Simulation summary

Q: What does DFT (PBEsol) give for cubic lanthanum dihydride ((110)-plane biaxial strain: +2%)?
A: The electron-phonon mass enhancement parameter λ is 0.199 and the electron mean free path at 300 K is 10.26 nm.

Task: estimate the r2SCAN meta-GGA result for Cu₄Al [No. 12].
Answer: electron-phonon mass enhancement parameter λ 0.250 and electron mean free path at 300 K 20.67 nm

Task: estimate the DFT (PBEsol) result for MgLu₃O [No. 47] (with the lattice vectors of MgSc₃O).
Answer: electron-phonon mass enhancement parameter λ 0.412 and electron mean free path at 300 K 5.165 nm

Task: estimate the r2SCAN meta-GGA result for TaV₂Ru [No. 216].
Answer: electron-phonon mass enhancement parameter λ 0.263 and electron mean free path at 300 K 10.51 nm